DFT results

tetragonal ordered Mg0.25Cd0.5Hg0.25Te (space group P-42m, no. 111) by LAK -> mixing energy relative to MgCd3Te4 and MgHg3Te4 in the P-43m structure 1.478 meV atom⁻¹